1. the gas-phase protolysis Ru(CH3)Cp(CO)2 + HBr → RuCpBr(CO)2 + CH4: transition-state theory with Eckart tunneling on ωB97M-V//ωB97X-D3(BJ) (remark: this method missed its lab check on rates) log10 of the per-collision reaction probability at 100 °C in the high-pressure limit -13.2, log10 of the per-collision reaction probability at 200 °C in the high-pressure limit -11.3, log10 of the per-collision reaction probability at 300 °C in the high-pressure limit -10.1, log10 of the per-collision reaction probability at 400 °C in the high-pressure limit -9.1